Calculated properties

Crystal	Symmetry	Method	Volume [Å³ per atom]
La2ZrTaGe2	Immm	DFT (PBEsol)	23.4